Simulation summary

Calculations on a sheet of BSb (under an in-plane biaxial strain of +1.2%) with revPBE yield an EA of 3.9 eV. Calculations on Na2NiVO4 [C2/m] with SevenNet-0 (machine-learned potential) yield a wavenumber of the lowest-lying optical phonon at the Brillouin zone centre (negative if imaginary) of 110.5 cm^-1. Calculations on In$_2$AlP$_2$As [P3m1] (same cell size and shape as In$_2$GaP$_2$As) with MACE-MPA-0 (machine-learned potential) yield a shear modulus (VRH average) of 29.11 GPa, an isotropic Young's modulus in the Voigt–Reuss–Hill (VRH) scheme of 76.36 GPa, an elastic modulus C$_{11}$ of 115.6 GPa, an elastic modulus C$_{12}$ of 49.18 GPa, an elastic modulus C$_{13}$ of 38.50 GPa and an elastic modulus C$_{33}$ of 124.0 GPa. Calculations on K2PdBr3Cl [Amm2] with HSE06 yield a theoretical minimum direct band gap of 2.551 eV. Calculations on Pt$_3$Zn$_3$Sn$_2$ [Pmm2] with PET-OMat-S (machine-learned potential) yield a wavenumber of the lowest-lying optical phonon at the Brillouin zone centre (negative if imaginary) of 22.91 cm^-1. With HSE06, we obtain for a sheet of InI (+1% uniaxial strain in its plane, at right angles to a shortest lattice vector, other dimensions held) an ionization potential of 5.3 eV. With RPBE, we obtain for HfTaTi$_2$Si$_4$ [Pmmm] (remark: doubtful: it includes the strain energy of another functional's geometry) an enthalpy of formation of -0.4 eV atom⁻¹. With LDA, we obtain for CrN [I4/mmm] (+2.25% shear strain between [110] and [001]) a magnetic moment of 0.0 Bohr magnetons per atom.